KMnSi2O6 (C2/c) was studied in r2SCAN, where its max. atomic spin moment ms equals 3.800 Bohr magnetons.

Within PET-OMat-S (machine-learned potential), MnCoPt2 (Pmmm) (under uniaxial strain of -3.6% in the [100] direction) is found to have an energy relative to the unstrained structure of 28.92 meV atom⁻¹ and an axial stress under uniaxial loading (tensile positive) of -22.29 GPa.